According to r²SCAN, a Zn atom (neighbours O at 2.01, 2.01 and 2.02 Å; H at 1.75 Å; nearest metal Ga at 2.86 Å; 1.75 Å from the defect) at an O vacancy holding two H (charge 0; as two H on metals; the missing O was bonded to 1 Ga and 3 Zn; nearest metals Ga at 1.6 Å, Zn at 2.1 Å, Zn at 2.2 Å, Zn at 2.7 Å and Zn at 3.4 Å) in amorphous 1:3:6 indium-gallium-zinc oxide (remark: not checked against measurements; a learned potential made the glass; with the core hole its sign may differ) has a Zn 1s binding energy shift in the initial-state approximation, relative to the Zn mean in the pristine film of 0.89 eV and an initial-state Zn 1s core-level binding energy shift relative to the same atom in the defect-free structure of 0.66 eV.

According to r²SCAN, a Zn atom (bonded to 3 O and 1 H; to 4 O without the defect; 1.80 Å from the defect) at an O vacancy with one H 2.3 Å away (charge -1; as H on metal; the missing O was bonded to 1 Ga and 3 Zn; the metals nearest to the vacant site are Zn at 1.3 Å, Ga at 1.5 Å, Zn at 2.0 Å, Zn at 2.4 Å and Zn at 3.5 Å) in amorphous Ga-Zn oxide (Ga:Zn = 1:5) (remark: not checked against measurements; a learned potential made the glass; metals trap two of the electrons, and in HSE06 such forms are almost never as stable as charge +1; without the cell's charged background, about 0.2 eV higher per unit of positive charge; with the core hole its sign may differ) has a Zn 1s binding energy shift in the initial-state approximation, relative to the Zn mean in the pristine film of 0.56 eV and an initial-state Zn 1s core-level binding energy shift relative to the same atom in the defect-free structure of 0.42 eV.

At the r²SCAN level, a Zn atom (bonded to 4 O; 3.32 Å from the defect) at an O vacancy (charge +2; the missing O was bonded to 1 Ga and 3 Zn; nearest metals Ga at 2.1 Å, Zn at 2.4 Å, Zn at 2.4 Å, Zn at 2.6 Å and Zn at 3.3 Å) in a-GaZnO (Ga:Zn = 1:2) (remark: not checked against measurements; a learned potential made the glass; includes a lasting rearrangement of the glass; without the cell's charged background, about 0.2 eV higher per unit of positive charge; with the core hole its sign may differ) shows a Zn 1s binding energy shift in the initial-state approximation, relative to the Zn mean in the pristine film of -0.14 eV and an initial-state Zn 1s core-level binding energy shift relative to the same atom in the defect-free structure of 0.05 eV.